Computed values

InTlNSb in P3m1
functional: PET-OMat-S (machine-learned potential)
E_form: 0.2 eV per atom